Computed values

When ZnCu2GeTe2S2 (space group C2) is calculated with DFT (r2SCAN), the r2SCAN Boltzmann-transport lattice thermal conductivity κ_l along the best-conducting direction at 300 K is 6.51 W m-1 K-1. When Ga2SiO5 (space group Pnnm) is calculated with r2SCAN, Reuss's bound at 300 K, the B_R (300 K, r2SCAN) is 132.2 GPa. We ran DFT (r2SCAN) on In3Rh4Mn (space group P4/mmm) and found that its E_form is -0.54 eV per atom. When Ca2RhPtP2 (space group Pmc21) is calculated with a learned potential, quasi-harmonic to first order, on a structure that the potential relaxed and DFT didn't, the orientationally averaged coefficient of linear thermal expansion α at 300 K from a machine-learned interatomic potential is 10.1 ppm/K, the MLIP-predicted mode-averaged Gruneisen parameter at T = 300 K is 1.44, the (∂P/∂T)_V at 300 K from a machine-learned interatomic potential is 2.82 MPa/K, the α_a(300 K) from a machine-learned interatomic potential is 20.5 ppm/K, the linear thermal expansivity parallel to b at T = 300 K (machine-learned force field) is 1.0 ppm/K and the α_c (300 K, MLIP) is 8.7 ppm/K.